Calculated properties

With MS-B86bl, we obtain for Hf3Cu [P4/mmm] a ΔEf of -0.10 eV atom⁻¹.